Computed values

| Crystal | Symmetry | Functional | Remark | Result |
|---|---|---|---|---|
| ZnKAs(001) slab | P4/nmm, #129 | r²SCAN+rVV10 | - | valence band maximum below the vacuum level 1.62 eV |
| V24SnSr11O72 | Pm, #6 | HSE | - | calculated energy gap 2.81 eV |
| Au2Hf(110) slab | Immm, #71 | r²SCAN | - | specific surface energy 1.20 J/m^2 |
| InSrP | Pnma, #62 | HSE | - | calculated energy gap 0.24 eV |
| Pt4Cu4La16PbBa7O40 | P1, #1 | r²SCAN+U | the magnetic order is undecided | maximum magnetic moment on an individual atom 0.63 μ_B; saturation magnetisation μ_0M_s 0.04 T; E(lowest non-FM order) − E(FM) 0.0 meV per magnetic atom |
| GaRh5Zr2 | Pbam, #55 | r²SCAN | - | heat of formation -0.90 eV per atom |
| AlZr6N4 | P63/mmc | r²SCAN | - | modulus of rigidity (G) 118 GPa; Young's modulus 293 GPa |
| KCdN3O6 | R3, #146 | r²SCAN+rVV10 | - | net magnetization 0.00 μ_B/atom |